Computed values

Calculations on the reaction Ru(chd)* → Ru* + chd* on Ru(0001) (chd: 1,3-cyclohexadiene) with harmonic transition-state theory on optB88-vdW//rev-vdW-DF2 (remark: the same calculation in rev-vdW-DF2 missed its lab check on barriers) yield a lg(k_fwd/s⁻¹) at 200 °C of 6.5, a lg(k_fwd/s⁻¹) at 300 °C of 7.5, a lg(k_fwd/s⁻¹) at 400 °C of 8.1 and a log10 of the site-normalized backward rate constant in s⁻¹ at unit coverages, 300 °C of 7.6.
With harmonic transition-state theory on optB88-vdW//rev-vdW-DF2, we obtain for the surface step CH2C(C)CH* + O* → CHC(C)CH* + OH* on the (111) face of molybdenum (remark: the same calculation in rev-vdW-DF2 missed its lab check on barriers) a log10 of the site-normalized forward rate constant in s⁻¹ at unit coverages, 200 °C of -2.7, a log10 of the site-normalized forward rate constant in s⁻¹ at unit coverages, 300 °C of 0.0, a log10 of the site-normalized forward rate constant in s⁻¹ at unit coverages, 400 °C of 2.0 and a log10 of the site-normalized backward rate constant in s⁻¹ at unit coverages, 300 °C of 3.9.